| Crystal | Symmetry | Theory | Density [g/cm³] | Cohesive energy [eV/atom] |
|---|---|---|---|---|
| Mn3FeS4 | Pmn21, #31 | r2SCAN | 3.48 | 4.22 |